First-principles data

- triply charged cation [Ga(H$_{2}$O)$_{6}$]³⁺ in water, singlet octahedral complex: B3LYP-D4/C-PCM with no outer waters distance from Ga to the nearest coordinated water oxygen 1.991 Å, longest Ga–O(aqua) distance 1.997 Å